Computed values

Within r²SCAN, a Zn atom (neighbours O at 1.99, 1.99, 2.12 and 2.41 Å; H at 1.69 Å; nearest metal In at 2.97 Å; 1.69 Å from the defect) at interstitial H (charge -1; as H on metal; nearest metals Zn at 1.7 Å, Zn at 1.9 Å, In at 2.3 Å, Zn at 2.5 Å and Zn at 3.1 Å) in amorphous In-Ga-Zn oxide (In:Ga:Zn = 5:1:6) (remark: such values missed their lab check; a learned potential made the glass; usually not the lowest form at this charge; includes a lasting rearrangement of the glass) is found to have a ⁶⁷Zn NMR quadrupolar coupling parameter C_Q of 21.9 MHz and a η (EFG) of 0.79.